DFT results

| formula | space group | system | method | remark | result |
|---|---|---|---|---|---|
| delafossite ScCuO2 | R-3m | Bi substituting for Cu, 1 in 7 | DFT-PBEsol | - | net spin moment of the cell 2 μB |
| Np(100) surface | P4/nmm | 11.4 Å slab | DFT-PBEsol | - | density of states within about 0.2 eV of the Fermi level 2.804 states/eV per atom |
| HgZn2S3 | R3m | Al substituting for Zn (site 1 of 2), 1 in 8 | optB88-vdW | doubtful: it includes the strain energy of another functional's geometry | substitution energy 0.4 eV |
| HfNbInC | P-3m1 | (11-20) surface, 6.4 Å film | DFT-r2SCAN | - | density of states within about 0.2 eV of the Fermi level 0.589 states/eV per atom |
| Nb8 Ta1(100) surface | I4/mmm | 14.7 Å slab | SevenNet-l3i5 (machine-learned potential) | - | surface energy 2.2 J/m2 |
| As2 Fe1 Nb6 | P-62m | - | DFT-r2SCAN | - | lattice constant a 7.077 Å; lattice constant c 3.429 Å; density 8.519 g/cm³; mean distance to the nearest neighbour 2.606 Å; shortest distance between two atoms 2.455 Å |
| Al3 Cr1 O8 Zn2 | R-3m | neutral Cr antisite on the Zn site, 28-atom cell, μi = μi(pure element) | DFT-r2SCAN | - | formation energy 1.1 eV |
| Fe8 Ni1 | I4/mmm | - | DFT-PBEsol | - | lowest optical phonon at the zone centre (negative if imaginary) 132.9 cm⁻¹ |